Simulation summary

Formula & Space group & Case & Method & Density of states within about 0.4 eV of the Fermi level [states/eV per atom] \\
\hline
orthorhombic WMo3CrC5 & Amm2 & Co-for-Cr substitution, 1 of 5 replaced & r²SCAN & 0.257 \\
cubic PtSbS & P213 & Te-for-S substitution, 1 of 8 replaced & BEEF-vdW & 0.424 \\
Ba2Cu3O5 & Cmmm & - & GGA-PBEsol & 0.281 \\
δ-Al3Ni2 & P-3m1 & As-for-Ni substitution, 1 of 18 replaced & HSE & 0.180 \\